r2SCAN+rVV10 predicts that NaSbSe2 (C2/c, no. 15) has a density ρ of 4.74 g/cc, an energy relative to the most stable decomposition products of -56 meV atom⁻¹ and an E_coh per atom of 3.08 eV atom⁻¹. Experimentally, NaSbSe2 (β, NaCl type, high-temperature modification, Fm-3m) has a density of 4.73 g/cm³ (X-ray density).
r2SCAN+U gives rhombohedral LaNiO3 a density ρ of 7.16 g/cc and a D(EF) of 0.134 per eV per atom. Measurements on it find a density of 7.212 g/cm³ (perovskite, from unit-cell volume).
DFT (r2SCAN) predicts that In2O7Si2 (C2/m, no. 12) has a density ρ of 5.01 g/cc, an energy relative to the most stable decomposition products of -22 meV atom⁻¹ and an E_coh per atom of 5.60 eV atom⁻¹. As measured, it has a density of 5112 kg/m³.
DFT (r2SCAN) predicts that BaGe6N8 (Imm2, no. 44) has a density ρ of 5.29 g/cc, an energy relative to the most stable decomposition products of 154 meV atom⁻¹ and an E_coh per atom of 4.44 eV atom⁻¹.
r2SCAN+rVV10 predicts that Cd3Cl16Zn7 (P21/m, no. 11) has a density ρ of 3.61 g/cc, an energy relative to the most stable decomposition products of 34 meV atom⁻¹ and an E_coh per atom of 2.70 eV atom⁻¹.
r2SCAN+rVV10 predicts that Hg5In2S8 (I-4m2) has a density ρ of 6.51 g/cc, an energy relative to the most stable decomposition products of 52 meV atom⁻¹ and an E_coh per atom of 2.62 eV atom⁻¹.
DFT (r2SCAN) predicts that CrTiNb10Te16 (Pm) has a density ρ of 6.84 g/cc, an energy relative to the most stable decomposition products of 32 meV atom⁻¹, an E_coh per atom of 4.43 eV atom⁻¹ and a D(EF) of 0.39 per eV per atom.
DFT (r2SCAN) gives AcRhSi3 (Cmmm) a density ρ of 6.76 g/cc, an energy relative to the most stable decomposition products of 157 meV atom⁻¹, an E_coh per atom of 5.22 eV atom⁻¹ and a D(EF) of 0.53 per eV per atom.
DFT (r2SCAN) predicts that GaLiN2Sr (C2/m, no. 12) has a density ρ of 4.91 g/cc, an energy relative to the most stable decomposition products of -14 meV atom⁻¹ and an E_coh per atom of 3.90 eV atom⁻¹. As measured, GaLiN2Sr (monoclinic) has a density of 4.914 g/cm³ (173 K, calculated from X-ray cell).
r2SCAN+rVV10 predicts that Ca2Cs2F7K (I4/mmm, no. 139) has a density ρ of 3.74 g/cc, an energy relative to the most stable decomposition products of 36 meV atom⁻¹ and an E_coh per atom of 4.71 eV atom⁻¹.
r2SCAN+rVV10 gives In2PdPt (Fm-3m, no. 225) a density ρ of 12.74 g/cc, an energy relative to the most stable decomposition products of 37 meV atom⁻¹, an E_coh per atom of 4.52 eV atom⁻¹ and a D(EF) of 0.30 per eV per atom.
DFT (r2SCAN) gives AlAs4GaIn2 (I-4, no. 82) a density ρ of 5.11 g/cc, an energy relative to the most stable decomposition products of 7 meV atom⁻¹ and an E_coh per atom of 3.30 eV atom⁻¹.
DFT (r2SCAN) predicts that LaO8RaY4 (Pmn21, no. 31) has a density ρ of 6.56 g/cc, an energy relative to the most stable decomposition products of 86 meV atom⁻¹, an E_coh per atom of 6.71 eV atom⁻¹ and a D(EF) of 0.11 per eV per atom.
hybrid DFT (HSE06) predicts that LiMgNiSb (F-43m) has a density ρ of 5.73 g/cc and an energy relative to the most stable decomposition products of 83 meV atom⁻¹.
DFT (r2SCAN) gives Hf3Mo9N16 (P2/m) a density ρ of 8.64 g/cc, an energy relative to the most stable decomposition products of 24 meV atom⁻¹, an E_coh per atom of 6.17 eV atom⁻¹ and a D(EF) of 0.04 per eV per atom.
DFT (r2SCAN) gives Zr6GeTa2O18 (P21) a density ρ of 6.09 g/cc, an energy relative to the most stable decomposition products of 48 meV atom⁻¹ and an E_coh per atom of 7.24 eV atom⁻¹.
r2SCAN+rVV10 gives Sn3Te2Zr2 (Cmcm, no. 63) a density ρ of 7.50 g/cc, an energy relative to the most stable decomposition products of 118 meV atom⁻¹, an E_coh per atom of 4.50 eV atom⁻¹ and a D(EF) of 0.42 per eV per atom.
DFT (r2SCAN) gives Ge2N4Ti3 (P-3m1, no. 164) a density ρ of 4.78 g/cc, an energy relative to the most stable decomposition products of 299 meV atom⁻¹, an E_coh per atom of 5.60 eV atom⁻¹ and a D(EF) of 0.29 per eV per atom.
r2SCAN+rVV10 predicts that AlNaS5Zn3 (P212121, no. 19) has a density ρ of 3.45 g/cc, an energy relative to the most stable decomposition products of 48 meV atom⁻¹ and an E_coh per atom of 3.63 eV atom⁻¹.
DFT (r2SCAN) gives NbP2 (C2/m, no. 12) a density ρ of 5.33 g/cc, an energy relative to the most stable decomposition products of -26 meV atom⁻¹, an E_coh per atom of 5.17 eV atom⁻¹ and a D(EF) of 0.04 per eV per atom. As measured, it has a density of 5.392 g/cm³ (X-ray).
DFT (r2SCAN) gives LaMnNb15O48Sr7 (P1, no. 1) a density ρ of 5.23 g/cc, an energy relative to the most stable decomposition products of 9 meV atom⁻¹ and an E_coh per atom of 6.61 eV atom⁻¹.
DFT (r2SCAN) predicts that Au8Ba3Pt7 (Cmmm, no. 65) has a density ρ of 14.93 g/cc, an energy relative to the most stable decomposition products of -7 meV atom⁻¹, an E_coh per atom of 4.61 eV atom⁻¹ and a D(EF) of 0.32 per eV per atom.
DFT (r2SCAN) predicts that GeO4Pb2 (P42/mbc, no. 135) has a density ρ of 8.40 g/cc, an energy relative to the most stable decomposition products of 43 meV atom⁻¹ and an E_coh per atom of 4.48 eV atom⁻¹.
r2SCAN+rVV10 predicts that AlN (P4/nmm) has a density ρ of 2.92 g/cc, an energy relative to the most stable decomposition products of 603 meV atom⁻¹ and an E_coh per atom of 5.34 eV atom⁻¹. As measured, AlN (P63mc) has a density of 3.3 g/cm³ (ceramic, AlN > 97%) and a cohesive energy of 5.76 eV per atom (heats of formation).
r2SCAN+rVV10 predicts that Bi8Ca12NbS16Sc11 (P-3m1, no. 164) has a density ρ of 4.89 g/cc, an energy relative to the most stable decomposition products of 85 meV atom⁻¹, an E_coh per atom of 4.88 eV atom⁻¹ and a D(EF) of 0.28 per eV per atom.
DFT (r2SCAN) predicts that CoFe3N4 (P-43m, no. 215) has a density ρ of 5.52 g/cc, an energy relative to the most stable decomposition products of 78 meV atom⁻¹, an E_coh per atom of 4.78 eV atom⁻¹ and a D(EF) of 0.23 per eV per atom.
r2SCAN+rVV10 gives AsCs2In2 (I4/mmm, no. 139) a density ρ of 4.92 g/cc, an energy relative to the most stable decomposition products of 207 meV atom⁻¹, an E_coh per atom of 2.28 eV atom⁻¹ and a D(EF) of 0.32 per eV per atom.
DFT (r2SCAN) predicts that BeP2Rb2Zn (Pmma, no. 51) has a density ρ of 3.50 g/cc, an energy relative to the most stable decomposition products of 55 meV atom⁻¹ and an E_coh per atom of 2.77 eV atom⁻¹.
DFT (r2SCAN) gives Ac3GaO (Pm-3m) a density ρ of 8.85 g/cc, an E_coh per atom of 4.55 eV atom⁻¹ and a D(EF) of 0.574 per eV per atom.
DFT (r2SCAN) gives Fe4Ge5Mn6Si (Cm, no. 8) a density ρ of 7.09 g/cc, an energy relative to the most stable decomposition products of 97 meV atom⁻¹, an E_coh per atom of 3.98 eV atom⁻¹ and a D(EF) of 0.48 per eV per atom.
DFT (r2SCAN) predicts that Co3Ni2Pt (C2/m, no. 12) has a density ρ of 11.72 g/cc, an energy relative to the most stable decomposition products of 29 meV atom⁻¹, an E_coh per atom of 4.92 eV atom⁻¹ and a D(EF) of 0.64 per eV per atom.
r2SCAN+rVV10 predicts that Ra2P2S6 (R-3m) has a density ρ of 4.56 g/cc, an energy relative to the most stable decomposition products of 11 meV atom⁻¹ and an E_coh per atom of 4.25 eV atom⁻¹.